monoclinic ZrO2 in P21/c, Nb on Zr's site next to Sc on Zr's site, charge -1, spin 1/2, about C1 symmetry, nucleus: O with 1 Nb at 1.96 Å, 1 Sc at 2.11 Å and 1 Zr at 2.12 Å, 1.96 Å from the atom with the most spin | r2SCAN on HSE06 geometries | CQ(¹⁷O) 1.71 MHz | integrated spin magnetization in the atom's Voronoi volume 0.025 electrons
the gas-phase protolysis SiHCl2I + HI → SiCl2I2 + H2 | CCSD(T)//ωB97X-D3(BJ) | reaction enthalpy ΔHr (298 K) -57.0 kJ mol⁻¹
WSe₂ (2H, freestanding monolayer, 4% biaxial tension) with Mo in place of one W atom | HSE06 (remark: not checked against measurements) | neutral-defect formation energy versus bcc Mo and bcc W -0.39 eV
bare Pt(111), Co atom (in C11H10Co2O5; bonded to 4 C, and to Pt of the surface) of the adsorbed product of the step CCTBA → CO* + C11H10Co2O5* (CCTBA dissociates at its Co-C bond), coverage 0.94 per nm² | r2SCAN+rVV10 (remark: the program warned about the relaxation's electronic state; the product may have lower forms) | minimum Co–C bond length 1.72 Å | longest Co–C bond 1.97 Å | distance from adsorbate Co to the bonded surface Pt atom 2.78 Å | vertical distance above the highest heavy atom of the adsorbate-free surface 2.3 Å
quartz (silicon(IV) oxide) in P3₂21, No. 154, B–Na defect pair (B_Si–Naᵢ), charge -1, spin 1/2, about C1 symmetry | PBEsol on HSE06 geometries (remark: this charge is never the stable one) | total spin population on the B atoms 0.00 electrons | total spin population on the Na atoms 0.01 electrons | total spin population on the O atoms 0.49 electrons | total spin population on the Si atoms 0.50 electrons
(Ba, Ta)-codoped t-HfO₂ (P42/nmc) with dopants on 3.12% and 6.25% of cation sites, respectively, stress-free, one quasi-random Hf29Ta2BaO64 cell | r2SCAN+rVV10 (remark: this method missed its lab check; the tetragonal cell is distorted, and is tetragonal only on average) | ⟨ε^S⟩, static relative permittivity 29.5 | lowest principal static dielectric constant at constant strain 23.0 | intermediate principal static κ at fixed strain 30.6 | maximum principal value of the clamped static dielectric tensor (constant strain) 34.8
Pca2₁ ZrO₂ with 6.25% Sc on cation sites and 3.12% H on anion sites, stress-free, one quasi-random Zr30Sc2O62H2 cell, single domain, axis 1 the long one and 3 along the polarization as counted from fluorite | LDA (remark: not checked against measurements) | e33 -1.61 C/m² | e31 -1.07 C/m² | e32 -1.61 C/m² | e15 -0.17 C/m² | e24 0.69 C/m²
amorphous indium zinc oxide with an atomic In:Zn ratio of 1:2, O atom (neighbours Zn at 1.94 Å (which has 4 O), Zn at 2.05 Å (5 O), In at 2.18 Å (5 O), In at 2.24 Å (6 O)), defect-free, quenched sample 5 | LAK ΔSCF on r2SCAN geometries (remark: not checked against measurements; a learned potential made the glass) | O 1s binding energy relative to the average for oxygen in the defect-free film -0.05 eV
amorphous gallium zinc oxide with an atomic Ga:Zn ratio of 1:1, Ga atom (bonded to 3 O and 1 H; to 4 O without the defect; 1.71 Å from the defect) at an O vacancy holding two H (charge +2; as one H on metal and a hydroxyl; the missing O was bonded to 2 Ga and 1 Zn; nearest metals Ga at 1.7 Å, Ga at 1.9 Å, Zn at 2.3 Å, Zn at 2.7 Å and Ga at 3.4 Å) | LAK on r2SCAN geometries (remark: such values missed their lab check; a learned potential made the glass) | gallium-71 quadrupolar coupling C_Q 32.7 MHz
amorphous phase of HfAl₂O₅, reaction Hf-O + H2 → Hf-H + H-O of one molecule with one Hf-O bond, at one 2.11 Å bond picked as typical, with the attacked Hf bonded to 8 O, and the leaving O to 2 Al and 1 Hf at angles of 106° and 113° to the bond, with the molecule beside it, before it reacts | r2SCAN+rVV10 (remark: a learned potential made the glass; other bonds change too) | net Bader charge of the hafnium atom under attack 2.64 e | AIM charge on the departing oxygen atom -1.55 e | Bader charge q of the attacking H from the incoming molecule 0.15 e | net Bader charge on the transferring H -0.16 e
AlClI–I bond-breaking step AlClI₂* → AlClI* + I* on Al-terminated D023-ZrAl₃(110) | harmonic transition-state theory on optB88-vdW//rev-vdW-DF2 (remark: the same calculation in rev-vdW-DF2 missed its lab check on barriers; the saddle is mainly another motion than the bond's breaking) | log10(kf/s⁻¹) at 200 °C 12.0 | log10(kf/s⁻¹) at 300 °C 12.1 | log10(kf/s⁻¹) at 400 °C 12.1 | lg(k_rev/s⁻¹) at 300 °C, site-normalised, unit coverages 10.4 | log10 of the fraction of gas-phase collisions with the surface that lead to reaction at 300 °C 0.0
the reaction Cu(P(CH3)3)(Cp)* + H* → Cu(P(CH3)3)* + CpH* on Al/Cu-terminated η2-CuAl(001) (axes b < c < a) | rev-vdW-DF2 (remark: the saddle is only one stage's, and another may be higher; DFT didn't follow the whole path) | Cu-C separation at the saddle point for the dissociating bond 2.48 Å | length of the forming C-H bond in the transition state 1.68 Å | magnitude of the imaginary frequency at the transition state in the rigid-slab approximation 697 cm⁻¹ | q_Bader(ads) at the TS -1.70 e | zero-point energy contribution to the forward activation barrier -0.07 eV
amorphous multicomponent oxide with In, Ga and Zn cations in a mole ratio of 3:1:1, O atom (neighbours In at 2.08 Å (which has 5 O), In at 2.20 Å (6 O), In at 2.22 Å (5 O), In at 2.34 Å (5 O); 2.47 Å from the defect) at an O vacancy (charge +2; the missing O was bonded to 3 In and 1 Zn; nearest metals In at 2.2 Å, In at 2.4 Å, Zn at 2.7 Å, In at 2.7 Å and Zn at 2.9 Å), 1 eV broadening, energy scale calibrated to ZnO's measured peak | r2SCAN with half a core hole (remark: not checked against measurements; a learned potential made the glass) | O K-edge absorption intensity at the top of peak 1 of 2 (as a cross section) 1.31 Mb | cross section at the 2nd of 2 maxima in the O K-edge NEXAFS 0.72 Mb
H-covered (0001̄) surface of GaN, reaction AlCH3(g) → AlCH3* (adsorption of a growth species), H on three top atoms in four, 1.05 nm² cell | r2SCAN+rVV10 (remark: not checked against measurements) | energy of adsorption (negative when energetically favourable) -1.79 eV
reaction Ru(C6H6)(chd)* → Ru(chd)* + C6H6* on Ru(10-15) precovered with 5.9 NH per nm², 1.69 nm² cell, chd: 1,3-cyclohexadiene | harmonic transition-state theory on RPBE//rev-vdW-DF2 (remark: the layer rearranges into a higher form than its reference, and a lower one may exist; the search may have missed a lower arrangement of the layer; may be too fast, as any rise to the separated fragments isn't counted) | log₁₀ of the reaction probability per gas-surface collision at 300 °C, without blocking by the layer -16.9
Al(N,N'-dimethylacetamidinate)(C₂H₅)₂ fragment on Al/Rh-terminated RhAl(110), Me-amd: N,N'-dimethylacetamidinate | r2SCAN+rVV10//rev-vdW-DF2 (remark: the same calculation in rev-vdW-DF2 missed its lab check on binding energies) | harmonic ΔG_ads at 300 °C, 10 Pa -0.05 eV | harmonic ΔG_ads at 400 °C, 10 Pa 0.29 eV